Computed values

AlN (aluminum nitride), S-Hf pair (S(N)–Hf(Al)), charge +1, spin 1/2, about Cs symmetry, nucleus: Al with 3 N at 1.85 to 1.86 Å and 1 S at 2.21 Å, 3.83 Å from the atom with the most spin
functional: DD-PBE0 on HSE06 geometries
quadrupole coupling constant CQ(²⁷Al): 11.3 MHz
Voronoi atomic spin population ρ: 0.024 electrons

α-Al2O3 (space group R-3c), Ir on Al's site, charge +1, spin 1/2, about C3 symmetry, nucleus: Al with 6 O at 1.83 to 2.01 Å, 2.85 Å from the atom with the most spin, mean of 3 alike
functional: HSE06
quadrupole coupling constant CQ(²⁷Al): -2.68 MHz
ηQ: 0.15
Voronoi atomic spin population ρ: 0.001 electrons
l = 0 projected spin population in the atom's PAW sphere: 0.001 electrons

C-type yttrium oxide, H-Al pair (H(i)–Al(Y)), charge 0, spin 1/2, on the Y site with 6 O at a mean 2.28 Å, about C1 symmetry, nucleus: Al with 4 O at 1.85 to 1.89 Å, part of the defect, 4.0 Å from the atom with the most spin
functional: r2SCAN on HSE06 geometries
remark: this charge is never the stable one
quadrupole coupling constant CQ(²⁷Al): -3.24 MHz
Voronoi atomic spin population ρ: 0.000 electrons